{"formula": "3R-MoS₂", "sg": "R3m", "case": "free-standing 2D crystal, 1L", "xc": "r2SCAN+rVV10", "hole mass (harmonic mean over directions) [m_e]": 0.560}
{"formula": "Zr₂SSe₃", "sg": "Cm", "xc": "revTPSS", "hole mass (harmonic mean over directions) [m_e]": 0.363}
{"formula": "HfGeSi₂N₄O₂", "sg": "P1", "xc": "PBEsol", "hole mass (harmonic mean over directions) [m_e]": 1.528}
{"formula": "ScInAl₆N₈", "sg": "Cm", "xc": "r2SCAN", "hole mass (harmonic mean over directions) [m_e]": 2.179, "energy of mixing from InAl3N4 and ScAl3N4 in the P3m1 structure [meV/atom]": -7.339}
{"formula": "HfSSe", "sg": "P21/m", "case": "sheet, 3 layers", "xc": "optB88-vdW", "hole mass (harmonic mean over directions) [m_e]": 0.209}
{"formula": "PtSnMoSe₆", "sg": "R3", "case": "free-standing 2D crystal, 1L", "xc": "rev-vdW-DF2", "hole mass (harmonic mean over directions) [m_e]": 0.511}
{"formula": "β-GaS", "case": "free-standing 2D crystal, 2 monolayers", "xc": "PBEsol+D3", "remark": "doubtful", "hole mass (harmonic mean over directions) [m_e]": 4.375}
{"formula": "4H-SnS₂", "case": "free-standing 2D crystal, 4 monolayers", "xc": "LDA", "hole mass (harmonic mean over directions) [m_e]": 1.690}
{"formula": "Ba₃TiMoO₈", "sg": "R3m", "xc": "PBE", "remark": "doubtful", "hole mass (harmonic mean over directions) [m_e]": 5.844}
{"formula": "GaLu₂InO₆", "sg": "R3", "xc": "PBEsol", "hole mass (harmonic mean over directions) [m_e]": 1.937, "energy of mixing from GaIn3O6 and GaLu3O6 in the R3 structure [meV/atom]": -1.891}
{"formula": "MgCl₂", "sg": "Pmma", "case": "free-standing 2D crystal, 1L", "xc": "rev-vdW-DF2", "hole mass (harmonic mean over directions) [m_e]": 1.048}
{"formula": "Pb3Hf2TiO9", "sg": "P3m1", "xc": "mBJ", "hole mass (harmonic mean over directions) [m_e]": 0.754}